{"formula": "C5H10CdN4O4S2", "sg": "P212121", "xc": "rVV10", "average volume per atom [Å3/atom]": 11.0}
{"formula": "Cu6CAs2", "sg": "P-31m, no. 162", "case": "under an applied pressure of 10 GPa", "xc": "GGA-PBEsol", "average volume per atom [Å3/atom]": 12.3}
{"formula": "Ag2TaHf5", "sg": "P-4m2, no. 115", "xc": "PET-MAD-S 1.6 (machine-learned potential)", "average volume per atom [Å3/atom]": 19.7}
{"formula": "LuY3La2O9", "sg": "P3m1, no. 156", "xc": "GGA-PBEsol", "average volume per atom [Å3/atom]": 14.0}